First-principles data

formula; symmetry; theory; colour CIELAB (L*); colour CIELAB (a*); colour CIELAB (b*); colour CIELAB (C*)
Cu₆Au₅Ga; Cmmm; r²SCAN; 85; 5; 13; 14
LiErSn; P6₃mc; r²SCAN; 76; 1; 11; 11
NiIrSi₂; Pmc2₁; r²SCAN; 73; 2; 0.00; 2
Ba₅LaS₆; C2/m; r2SCAN+rVV10; 39; -2; -10; 10
Sc₆AlSb₂; P-62m; r²SCAN; 71; 6; 6; 9
CaScAu₂; P4/mmm; r²SCAN; 72; 5; 4; 6
SrPtSn₃; I4mm; r²SCAN; 79; 0.00; -1; 1
CaSc₃Au₄; R-3m; r²SCAN; 69; 12; 9; 15
NaAg₂BiO₄; P4/nmm; r²SCAN; 50; 4; -5; 7
HoCoGe₂; Cmcm; r²SCAN; 69; 4; -2; 5
VP₃; Imm2; r²SCAN; 76; 0.00; -2; 2
Ca₂Ir₄InSn₃; P-4m2; r²SCAN; 80; -2; 6; 6
HfTa₈Nb₂; C2/m; r²SCAN; 71; 12; 0.00; 12
Ca₂NiSn₈; P4/mmm; r²SCAN; 90; 0.00; 4; 4
LaY₂Al₆; P6/mmm; r²SCAN; 79; -1; -1; 1
Ba₃Pt₂Ag₃; Cmcm; r²SCAN; 69; 2; -1; 2
Y₄Ru₃Pd; P4/mmm; r²SCAN; 73; 6; 4; 7
Tm₄Ni₂InGe₄; C2/m; r²SCAN; 76; -1; 3; 3
ZrTiB4; P6/mmm; r²SCAN; 79; -1; 5; 5
TiNbCu₂Si₄; P4mm; r²SCAN; 77; 4; 1; 4
Hf₂Al; P6₃/mmc; r²SCAN; 75; -1; -2; 3
Cu₄Au₅Ge; P4/mmm; r²SCAN; 86; 1; 8; 8
Pt8CuGa2; C2/m; r²SCAN; 84; 0.00; 6; 6
Ba₂PdZn₃; Fmmm; r²SCAN; 84; -1; 11; 11
Sr₃Pt₂Au; Cmmm; r²SCAN; 77; 2; 1; 3
Sr2Ni4InGe3; P-4m2; r²SCAN; 79; 2; 13; 13
La₄IrPtAu₂; P2/m; r²SCAN; 85; 4; 41; 41
NiRh₄Cu; P4/mmm; r²SCAN; 89; 0.00; 1; 2
Ta2CSeS; P3m1; r2SCAN+rVV10; 64; 5; 0.00; 5
NbZnGa₂; I-4m2; r²SCAN; 72; 2; -3; 4
NiPt₂Au; P4mm; r²SCAN; 86; 1; 6; 6
Hf₄Pd₁₅Au; P4/mmm; r²SCAN; 82; -4; -2; 4